According to ωB97M-V//ωB97X-D3(BJ), gaseous FeH(CO) (name: carbonylhydridoiron) (remark: not checked against measurements; spin-contaminated) has an EA_v of 0.69 eV, an AEA of 0.84 eV and a first VDE of the corresponding monoanion of 1.04 eV.

At the PBE0-D3(BJ)//ωB97X-D3(BJ) level, gaseous TaCl3I (name: trichloroiodotantalum) (remark: not checked against measurements; probably a little low, as the bonds to iodine come out too short) shows an EA_v of 1.74 eV and a first VDE of the corresponding monoanion of 2.30 eV.

At the r2SCAN-D4//ωB97X-D3(BJ) level, gaseous Ti(MeCp)I3 (name: triiodo(methylcyclopentadienyl)titanium) (remark: not checked against measurements; probably a little low, as the bonds to iodine come out too short) shows an EA_v of 1.82 eV and a first VDE of the corresponding monoanion of 2.31 eV.

According to PBE0-D3(BJ)//ωB97X-D3(BJ), gaseous RuF (name: ruthenium monofluoride) (remark: not checked against measurements; includes a large, rough spin-orbit shift; not a one-electron transition, so may not be a spectrum's first strong band) has an EA_v of 1.20 eV and a first VDE of the corresponding monoanion of 1.33 eV.

At the B2GP-PLYP-D3(BJ)//ωB97X-D3(BJ) level, gaseous Mo(CO)2 (name: dicarbonylmolybdenum) (remark: not checked against measurements; a ground state's spin is unsure) shows an EA_v of 1.16 eV and an AEA of 1.35 eV.

According to ωB97M-V//ωB97X-D3(BJ), gaseous Mn(EtCp) (name: (ethylcyclopentadienyl)manganese) (remark: not checked against measurements) has an EA_v of 0.62 eV, an AEA of 0.78 eV and a first VDE of the corresponding monoanion of 1.41 eV.

According to PBE0-D3(BJ)//ωB97X-D3(BJ), gaseous RhO3 (name: rhodium trioxide) (remark: not checked against measurements; the double hybrid and the other functionals disagree) has an EA_v of 3.61 eV, an AEA of 3.71 eV and a first VDE of the corresponding monoanion of 3.82 eV.

At the PBE0-D3(BJ)//ωB97X-D3(BJ) level, gaseous NbI4 (name: niobium tetraiodide) (remark: not checked against measurements; probably a little low, as the bonds to iodine come out too short) shows an EA_v of 2.61 eV and a first VDE of the corresponding monoanion of 3.00 eV.

At the B2GP-PLYP-D3(BJ)//ωB97X-D3(BJ) level, gaseous CrO2H2 (name: dihydridodioxochromium) (remark: not checked against measurements; the double hybrid and the other functionals disagree) shows an EA_v of 1.67 eV.

According to ωB97M-V//ωB97X-D3(BJ), gaseous Nb(NtBu)H (name: (tert-butylimido)hydridoniobium) (remark: not checked against measurements; spin-contaminated) has an EA_v of 0.65 eV.

At the r2SCAN-D4//ωB97X-D3(BJ) level, gaseous Fe(acac) (name: (acetylacetonato)iron) (remark: not checked against measurements; a ground state's spin is unsure; not a one-electron transition, so may not be a spectrum's first strong band) shows an EA_v of 0.88 eV.

At the B2GP-PLYP-D3(BJ)//ωB97X-D3(BJ) level, gaseous CrO2Cl(NH2) (name: amidochlorodioxochromium) (remark: not checked against measurements; the double hybrid and the other functionals disagree) shows an EA_v of 0.79 eV.

According to ωB97M-V//ωB97X-D3(BJ), gaseous TeI3 (name: tellurium triiodide) (remark: not checked against measurements; probably a little low, as the bonds to iodine come out too short) has an EA_v of 2.97 eV and a first VDE of the corresponding monoanion of 4.03 eV.

According to CCSD(T)//ωB97X-D3(BJ), gaseous BH(PH3) (name: hydrido(phosphine)boron) (remark: not checked against measurements; spin-contaminated) has an EA_v of 0.07 eV.

At the PBE0-D3(BJ)//ωB97X-D3(BJ) level, gaseous Ir(PF3) (name: (trifluorophosphine)iridium) (remark: not checked against measurements; includes a large, rough spin-orbit shift) shows an EA_v of 0.96 eV.

According to B2GP-PLYP-D3(BJ)//ωB97X-D3(BJ), gaseous Ni(PF3)2 (name: bis(trifluorophosphine)nickel) (remark: not checked against measurements) has an EA_v of 0.81 eV.

According to PBE0-D3(BJ)//ωB97X-D3(BJ), gaseous PbI3 (name: lead triiodide) (remark: not checked against measurements; probably a little low, as the bonds to iodine come out too short) has an EA_v of 3.59 eV and a first VDE of the corresponding monoanion of 4.15 eV.

At the ωB97M-V//ωB97X-D3(BJ) level, gaseous Cu(NMe2)2 (name: bis(dimethylamido)copper) (remark: not checked against measurements; the double hybrid and the other functionals disagree) shows an EA_v of 1.32 eV and an AEA of 1.63 eV.

At the B2GP-PLYP-D3(BJ)//ωB97X-D3(BJ) level, gaseous ReOBr (name: bromooxorhenium) (remark: not checked against measurements; spin-contaminated) shows an EA_v of 1.75 eV.

According to ωB97M-V//ωB97X-D3(BJ), gaseous VCl3(NHMe) (name: trichloro(methylamido)vanadium) (remark: not checked against measurements) has an EA_v of 2.59 eV, an AEA of 3.19 eV and a first VDE of the corresponding monoanion of 3.63 eV.

According to B2GP-PLYP-D3(BJ)//ωB97X-D3(BJ), gaseous Rh(NH2)2 (name: diamidorhodium) (remark: not checked against measurements) has an EA_v of 1.22 eV.

According to r2SCAN-D4//ωB97X-D3(BJ), gaseous CClI (name: chloroiodomethylene) (remark: not checked against measurements) has an EA_v of 1.72 eV, an AEA of 2.12 eV and a first VDE of the corresponding monoanion of 2.29 eV.

According to CCSD(T)//ωB97X-D3(BJ), gaseous ReI (name: rhenium monoiodide) (remark: not checked against measurements; a ground state's spin is unsure; probably a little low, as the bonds to iodine come out too short) has an EA_v of 1.89 eV.

According to CCSD(T)//ωB97X-D3(BJ), gaseous Si2H3 (name: disilenyl radical) (remark: not checked against measurements) has an EA_v of 2.24 eV and a first VDE of the corresponding monoanion of 2.36 eV.

According to CCSD(T)//ωB97X-D3(BJ), gaseous SrI2 (name: strontium diiodide) (remark: not checked against measurements; probably a little low, as the bonds to iodine come out too short) has an EA_v of 1.10 eV and a first VDE of the corresponding monoanion of 1.39 eV.

According to ωB97M-V//ωB97X-D3(BJ), gaseous BCl2(NH3) (name: amminedichloroboron) (remark: not checked against measurements; spin-contaminated) has an EA_v of 0.07 eV.

According to CCSD(T)//ωB97X-D3(BJ), gaseous SiClBr2I (name: dibromochloroiodosilane) (remark: not checked against measurements) has an EA_v of 0.10 eV, an AEA of 1.33 eV and a first VDE of the corresponding monoanion of 2.68 eV.

According to PBE0-D3(BJ)//ωB97X-D3(BJ), gaseous HfBr (name: hafnium monobromide) (remark: not checked against measurements) has an EA_v of 0.63 eV, an AEA of 0.71 eV and a first VDE of the corresponding monoanion of 0.83 eV.

According to B2GP-PLYP-D3(BJ)//ωB97X-D3(BJ), gaseous AsHI (name: hydridoiodoarsenic) (remark: not checked against measurements; probably a little low, as the bonds to iodine come out too short) has an EA_v of 1.51 eV and a first VDE of the corresponding monoanion of 1.66 eV.

According to B2GP-PLYP-D3(BJ)//ωB97X-D3(BJ), gaseous MoOCl(NMe2) (name: chloro(dimethylamido)oxomolybdenum) (remark: not checked against measurements; a ground state's spin is unsure) has an EA_v of 1.10 eV and an AEA of 1.32 eV.

At the PBE0-D3(BJ)//ωB97X-D3(BJ) level, gaseous VO2(OH) (name: hydroxodioxovanadium) (remark: not checked against measurements) shows an EA_v of 2.18 eV and an AEA of 2.51 eV.

According to ωB97M-V//ωB97X-D3(BJ), gaseous ZrCl3I (name: trichloroiodozirconium) (remark: not checked against measurements; probably a little low, as the bonds to iodine come out too short) has an EA_v of 1.37 eV and a first VDE of the corresponding monoanion of 2.31 eV.